Computed values

When As vacancy close to the GaAs(110)/HfO2 interface (at 5.0 Å into GaAs off interface 1, the GaAs (110) upper face bordering HfO2, with bonds to 4 Ga) is calculated with HSE06 (remark: one site in one model; shallow levels aren't counted; the defect moves or rebonds away from this site), the stable charge with the Fermi level at the VBM of GaAs is 1 e and the stable charge with the Fermi level at the CBM of GaAs is -3 e.